Computed values

Within r2SCAN, against HSE06's band edges, interstitial Zn in Ca4Ta6O19 (I23) is found to have a donor ionisation energy (E<sub>C</sub> − E<sub>D</sub>) of 0.39 eV and a deepest defect level measured from the nearest band edge of 0.39 eV. K<sub>5</sub>BaNbAs<sub>4</sub> (Cc, No. 9) was studied in DFT (r2SCAN), where its atomic volume equals 34.6 Å³/atom.